First-principles data

formula  symmetry  theory  calculated Eg (direct) [eV]  calculated Eg^SOC [eV]
C6H5N3O4  No. 2  HSE06 hybrid DFT  3.26  3.25